Sr<sub>2</sub>Pd<sub>3</sub>In intermetallic (#166)
functional: r2SCAN+rVV10
V/N: 21.5 Å3/atom

GeSe<sub>15</sub>O<sub>32</sub> (#8)
functional: HSE06+D3
V/N: 14.2 Å3/atom